{"formula": "CrAl₆Ca₄O₁₆", "sg": "I-4, tetragonal", "xc": "DFT (r2SCAN)", "average Ca Bader charge [e]": 1.65, "average Al Bader charge [e]": 2.57, "average Cr Bader charge [e]": 2.19, "average O Bader charge [e]": -1.51}
{"formula": "YSc2Cu9", "sg": "R-3m", "xc": "DFT (r2SCAN)", "Y 4d partial density of states at the Fermi level per eV per Y atom": 1.03, "Sc 3d partial density of states at the Fermi level per eV per Sc atom": 1.16, "Cu 3d partial density of states at the Fermi level per eV per Cu atom": 0.15}
{"formula": "BiAlBa₂Sb", "sg": "Pmmn, orthorhombic", "case": "121Sb Mössbauer effect", "xc": "r2SCAN+rVV10", "Sb Mössbauer isomer shift with respect to InSb [mm/s]": 0.91, "Sb quadrupole interaction eQV_zz [mm/s]": -7.13, "principal component of the electric field gradient at the antimony site [×10²¹ V/m²]": 16.3, "asymmetry parameter η of the Sb EFG tensor": 0.63}
{"formula": "CdTlI₃", "sg": "Pnma, orthorhombic", "xc": "r2SCAN+rVV10", "ΔHf [eV per atom]": -0.72}
{"formula": "Al₂Zn₂Ag", "sg": "R-3m, rhombohedral", "xc": "DFT (r2SCAN)", "remark": "metallic, and in good metals electrons carry most of the heat", "Pugh's ductility index (B/G)": 2.47, "longitudinal sound velocity [km s⁻¹]": 4.89, "vt [km s⁻¹]": 2.51, "average sound velocity [km s⁻¹]": 2.81, "Debye characteristic temperature [K]": 335, "minimum lattice thermal conductivity κ_min [W/m-K]": 0.88}
{"formula": "Ti₃ZnN₂", "sg": "P6₃/mmc, hexagonal", "xc": "DFT (r2SCAN)", "lightness (L*)": 79, "CIELAB red-green coordinate a*": 0.00, "CIE b*": -3, "C*ab": 3}
{"formula": "Ba3Mn2V4O14F2", "sg": "C2/m", "xc": "r2SCAN+U", "effective mass of electrons [m_0]": 6.50}
{"formula": "FeMn₃Zr₂", "sg": "C2, monoclinic", "xc": "DFT (r2SCAN)", "incompressibility [GPa]": 89}
{"formula": "PtAg₆F₁₂", "sg": "R-3, rhombohedral", "xc": "DFT (r2SCAN)", "local magnetic moment on Ag [μ_B]": 0.21}
{"formula": "Hf₂ScSr₃As₆", "sg": "C2/m, monoclinic", "xc": "r2SCAN+rVV10", "3d orbital population per Sc atom (occupied states)": 1.7, "5d orbital population per Hf atom (occupied states)": 2.7, "4s orbital population per As atom (occupied states)": 1.7, "occupied As 4s band centre relative to EF [eV]": -9.96, "4p orbital population per As atom (occupied states)": 4.2, "occupied As 4p band centre relative to EF [eV]": -1.87}
{"formula": "Zn₃CuPd₄", "sg": "I4/mmm, tetragonal", "xc": "DFT (r2SCAN)", "worst-axis ρ0λ [×10⁻¹⁶ Ω m²]": 15.9}
{"formula": "Ba2Mn(PO4)2", "sg": "P21/c", "xc": "r2SCAN+U shifted to the HSE06 gap", "index of refraction for b-polarized light (589 nm)": 1.69, "refractive index nearly perpendicular to (100) at a wavelength of 589 nm": 1.70, "refractive index at 589 nm at 7° to the c axis": 1.70}
{"formula": "SiPN₃", "sg": "Cc, monoclinic", "xc": "DFT (r2SCAN)", "incompressibility [GPa]": 147}
{"formula": "Ni₉Ti₂Sb", "sg": "P4/mmm, tetragonal", "xc": "DFT (r2SCAN)", "R(450 nm) [%]": 62, "R(550 nm) [%]": 62, "R(633 nm) [%]": 64, "R(650 nm) [%]": 64}
{"formula": "RbCuFeP₂O₈", "sg": "P2₁/c, monoclinic", "xc": "r2SCAN+U shifted to the HSE06 gap", "refractive index n (λ → ∞)": 1.73, "electronic part of the relative permittivity (εel)": 3.00, "n at 589 nm": 1.77, "long-wavelength refractive-index anisotropy": 0.088, "birefringence (λ = 589 nm)": 0.102, "Abbe number": 28}
{"formula": "ClF₆B", "sg": "P2₁/c, monoclinic", "xc": "r2SCAN+rVV10", "incompressibility [GPa]": 16}